DFT results

Formula & System & Theory & Remark & Result \\
\hline
non-crystalline Si3N4 with surface concentrations [NH2] = 4.3 nm⁻² and [NH] = 4.3 nm⁻² & etch step (*N)SiF3 + HF(g) + H2O(g) → *NH + H2O(g) + SiF4(g) (HF breaking the last Si-N back bond, with H2O as the proton's relay; once the site has reacted with 2 HF; the site also has a dative bond to *NH2), Si site with initial bond lengths Si–F 1.61, 1.61 and 1.63 Å, Si–N 1.72 and 2.15 Å, cleavage of the 1.72 Å bond, 1.16 nm² surface cell & transition-state theory on r²SCAN+rVV10 & this method missed its lab check on barriers; a higher saddle may lie on the way; its edge-sharing tetrahedra may be unusually reactive; one patch of a glass that a learned potential made; one site of one small amorphous model; the surface is metastable, as it has a lower form & log10 k (k in s⁻¹, reaction from the adsorbed state, 25 °C) -14.2; log10 k (k in s⁻¹, reaction from the adsorbed state, 250 °C) -3.4; log10 k (k in s⁻¹, reaction from the adsorbed state, 600 °C) 2.4 \\
single Bi adatom at a close-packed step of Al(100) & - & RPBE & - & step attachment energy at the ascending step edge, relative to the terrace (negative if bound to the step) 0.021 eV \\
polar orthorhombic (Pca21) HfO2 with Sr on 6.25% of the cation sites and Mo on 6.25% of the cation sites & stress-free, one quasi-random Hf28Sr2Mo2O64 cell, uniform polarization reversal through the tetragonal structure & DFT (LDA) & not checked against measurements & ferroelectric switching energy barrier 31.3 meV per formula unit; energy difference between the reversed and initial states at fixed dopant positions -11.3 meV per formula unit; c-axis spontaneous polarization, half the polarization change on switching 54.9 μC cm⁻² \\
dimerized Ge(100)-(2×1) with one terminal Ge-H bond per dimer atom & etch step (*Ge)2(*GeH)Ge• + PF5(g) → (*Ge)2(*GeH)GeF + PF4(g) (the dangling bond taking F from PF5), 1.28 nm² surface cell & HSE06-D3(BJ)//r²SCAN+rVV10 & a state is metallic, and so sensitive to the k-mesh; its electronic state is in doubt; its k-points omit Γ, so the gap may be too wide; other bonds change too & calculated thin-slab bandgap (transition state, surface states included) 0.00 eV \\
amorphous Ga-Zn-O with Ga:Zn = 5:1 & O atom (bonded to 3 Ga and 1 Zn; 2.51 Å from the defect) at an O vacancy (charge 0; the missing O was bonded to 3 Ga and 1 Zn; nearest metals Ga at 1.6 Å, Ga at 1.8 Å, Ga at 2.1 Å, Zn at 2.7 Å and Ga at 3.5 Å) & DFT-r2SCAN & such values missed their lab check; a learned potential made the glass & ¹⁷O quadrupole coupling constant (C_Q) 1.80 MHz; asymmetry parameter of the nuclear quadrupole interaction 0.49 \\
Pd on Ta's site in amorphous TaC & mean over sites & DFT-r2SCAN & a learned potential made the glass & QTAIM charge of Pd -0.11 e; volume of the Bader basin of Pd 16.8 Å^3; magnetic moment of Pd 0 Bohr magnetons; distance from Pd to its nearest neighbor 2.13 Å \\
non-crystalline In–Ga–Zn oxide with [In]:[Ga]:[Zn] = 3:2:1 & 36 In atoms, non-defective cell, melt-quench realization 3 & HSE06 on r²SCAN geometries & such values missed their lab check, which had only other elements; a learned potential made the glass & avg. ¹¹⁵In QCC magnitude (C_Q, all sites) 198 MHz; average absolute nuclear quadrupole coupling constant (C_Q) of ¹¹⁵In for the 13 sites with 5-fold oxygen coordination 210 MHz; average absolute nuclear quadrupole coupling constant (C_Q) of ¹¹⁵In for the 23 sites with 6-fold oxygen coordination 192 MHz \\
dissociation of adsorbed CH3CH2I to adsorbed CH2CH2I and H on Ru(0001) with 2.5 preadsorbed acetylacetonate ligands per nm² & 1.59 nm² cell, acac: acetylacetonate & RPBE//rev-vdW-DF2 & the barrier may be too high, as the path starts above the reactants' lowest state; the reactant is unbound in this method, so this means little & Ea from the adsorbed reactant 0.89 eV \\